r2SCAN meta-GGA gives the neutral point defect V_Zr in In5IrZr [P4/mmm, #123] (28-atom simulation cell) an average nearest-neighbor outward relaxation at the defect site of -0.032 Å and a largest displacement of a host atom of 0.075 Å. HSE03 gives the Au6Cu5Ni (001) surface [Immm, #71] (thickness t = 17.9 Å) a D(E) averaged from about 0.2 eV below to about 0.2 eV above E_F of 0.268 states/eV per atom. r2SCAN meta-GGA predicts that the neutral point defect Rh_i in P2Rh5Sc2 [P4/mmm, #123] (vs. pure elements, 36 atoms/cell) has a defect formation enthalpy ΔH_f of 2.09 eV. GAM gives the GaInNSb (100) surface [Pmn21, #31] (thickness t = 5.7 Å) an E_vac − E_CBM of 4.29 eV.